Zr4Ta2C5(010) [C2/m, monoclinic], 9.7 Å thick layer / MS0 / WF 3.06 eV
Ra2LuMoO6 [Fm-3m, cubic] / r²SCAN+D3(BJ) / formation energy -3.05 eV per atom
SrLa2(110) [I4/mmm, tetragonal], 7.9 Å thick layer / r2SCAN meta-GGA / average distance from each atom to its closest neighbor 3.613 Å / geometric slab thickness excluding atomic radii 6.217 Å / shortest interatomic contact 3.401 Å
titanium trisulfide [P21/m, monoclinic], iridium on the titanium site, 1/8 substitution / TM (remark: doubtful: it includes the strain energy of another functional's geometry) / energy of substitution 5.07 eV
Mg2YPd5 [I4/mmm] / r²SCAN+SOC / average DOS within approximately ±0.4 eV of the Fermi level 0.316 states/eV per atom
BeAs2 [P21/c], (001) surface, 11.0 Å film / HSE06 hybrid DFT / computed band-gap energy 0.73 eV
FeAl6 [Cmcm, orthorhombic], nickel on the aluminum site (site 3 of 3), 1/24 substitution / TM / average DOS within approximately ±0.4 eV of the Fermi level 0.328 states/eV per atom
Sc2Pd2Pb [P4/mbm, tetragonal], indium on the lead site, 1/6 substitution / r2SCAN meta-GGA / average DOS within approximately ±0.4 eV of the Fermi level 0.527 states/eV per atom
K2AgAuC4 [Pmmm, orthorhombic] / r2SCAN meta-GGA / conduction-band effective mass 0.38 m0
MgZnSe2 [Pmn21], (100) surface, 10.2 Å film / r²SCAN+D3(BJ) / computed band-gap energy 2.81 eV
MgMnBi2S4Br2 [C2/m] / PET-OMat-S (machine-learned potential) (remark: not the ground state; without LO-TO splitting) / ω_max(Γ) 299 1/cm
In4GeSb2Se [Fmm2, orthorhombic] / r2SCAN meta-GGA / V/N 32.5 Å³ per atom
Cd3Hg3SeTe5 [Pmm2, orthorhombic], neutral antisite selenium on the mercury sublattice (site 2 of 3), supercell size: 24 atoms, reference: pure elements / HSE06 hybrid DFT (remark: doubtful: it includes the strain energy of another functional's geometry) / defect formation energy 1.82 eV
RbMgCrBr6 [P312, trigonal] / optPBE-vdW (remark: doubtful: it includes the strain energy of another functional's geometry) / formation energy -1.53 eV per atom
Au2AgSn [P4/mmm, tetragonal], palladium on the silver site, 1/8 substitution / r2SCAN meta-GGA / average DOS within approximately ±0.4 eV of the Fermi level 0.292 states/eV per atom
Ta3V7Ge6 [P-62m, hexagonal], neutral vacancy on the vanadium sublattice (8-fold site), supercell size: 32 atoms, reference: pure elements / MACE-MPA-0 (machine-learned potential) / defect formation energy 1.29 eV
ordered CdS0.6Se0.4 [Cm, monoclinic] / DD-RSH-CAM / computed widest DOS gap near the Fermi level E_F 2.030 eV / computed occupied-unoccupied gap 2.030 eV
ordered InGaSn0.5Ge0.5Te3 [Amm2, orthorhombic] / HSE06 hybrid DFT / computed band-gap energy 0.00 eV
Mg3Ir2CuIn3(10-10) [P-62m, hexagonal], 13.2 Å thick layer / HSE06 hybrid DFT / WF 4.11 eV
TaAlSi [P3212], (0001) surface, 11.2 Å film / rev-vdW-DF2 / average DOS within approximately ±0.2 eV of the Fermi level 0.510 states/eV per atom
palmierite-type Ba3Nb2O8 [R-3m], Ge substituting for Nb, 1 in 4 / r2SCAN meta-GGA / lattice parameter a 6.022 Å / lattice constant c 21.30 Å / average distance from the dopant site to its 4 nearest neighbors 1.760 Å / ΔV/V (per-atom volumes) -1.587 %
Cs2HgF6(110) [Fm-3m, cubic], 9.6 Å thick layer / r²SCAN+SOC (remark: doubtful: the cells may be in different spin or electronic states, so their differences needn't come from the stated change) / average DOS within approximately ±0.2 eV of the Fermi level 1.121 states/eV per atom
Ru2TaNbC3 [P-1, triclinic] / DFT (PBEsol) / formation energy -0.16 eV per atom
VW2Ge3Si3 [I4mm] / HSE06 hybrid DFT / computed band-gap energy 0.00 eV
Mn4Fe2PbSi [P-4m2, tetragonal] / DFT (PBEsol) (remark: doubtful) / V/N 12.2 Å³ per atom
Zr2TiCo2Si3 [Cmc21, orthorhombic] / r2SCAN meta-GGA / average DOS within approximately ±0.4 eV of the Fermi level 0.732 states/eV per atom / ΔH_mix relative to Zr3Co2Si3 (Cmcm) and Ti3Co2Si3 (Cmcm) 14.23 meV per atom
MgRuCoGe [F-43m, cubic] / r²SCAN+rVV10 / average DOS within approximately ±0.4 eV of the Fermi level 0.536 states/eV per atom
SrNiCuSi(11-20) [P-6m2, hexagonal], 8.1 Å thick layer / HISS / computed band-gap energy 0.00 eV
ordered InP0.2As0.6Sb0.2(100) [Imm2, orthorhombic], 8.7 Å thick layer / TM / conduction band minimum below the vacuum level 3.92 eV
Na2Li2CaBi2 [R-3m], (11-20) surface, 7.4 Å film / HSE06 hybrid DFT / ionization potential (IP) 4.09 eV
MgHf2C(11-20) [R3m, rhombohedral], 9.8 Å thick layer / r2SCAN meta-GGA / WF 3.32 eV
MnCo4Al5(110) [P4/mmm, tetragonal], 8.0 Å thick layer / HISS / magnetic moment 0.87 μ_B/atom